DFT results

O vacancy near the interface of amorphous SiO2 on rutile SnO2(101), 1.9 Å into the rutile SnO2 from interface 1, total charge +1, reaction: H in the O vacancy → the vacancy + H on a nearby anion by DFT-r2SCAN (remark: one path at one site in one model; a route with other bond changes is lower; not checked against measurements) => forward barrier 1.95 eV, reverse barrier 2.19 eV
silicon dangling bond back-bonded to three silicon atoms near the interface of Al<sub>2</sub>O<sub>3</sub> with Si(001), 0.9 Å into the Si from interface 1, the upper (001) face of Si against Al2O3, total charge -1, reaction: Si-H + H in a bond of the channel → bare Si + H2 by HISS (remark: one path at one site in one model; the bonds that change differ from those named; the same calculation in HSE06 missed its lab check) => forward barrier 2.32 eV
normal Al-O bond in the near-interface region of the Al<sub>2</sub>O<sub>3</sub>/4H-SiC(0001) stack, 1.3 Å into the amorphous Al2O3 from interface 1, the Si face, (0001), of 4H-SiC against Al2O3, total charge 0, reaction: among the atoms of Al-O + HF, a step that breaks O-H and forms O-H by DFT-HSE06 (remark: one path at one site in one model; a more direct path may be much lower; not checked against measurements) => forward barrier 1.09 eV, reverse barrier 0.70 eV
As_2O≡Ga• defect near the interface of Al<sub>2</sub>O<sub>3</sub> on cation-ended In<sub>0.5</sub>Ga<sub>0.5</sub>As(001), 0.5 Å into the In0.5Ga0.5As from interface 1, the upper cation-terminated (001) face of In0.5Ga0.5As against Al2O3, total charge 0, reaction: among the atoms of Ga• + NH3, a step that breaks N-H and forms Ga-H and Al-O by r2SCAN+rVV10 (remark: one path at one site in one model; a more direct path may be much lower; not checked against measurements) => forward barrier 1.58 eV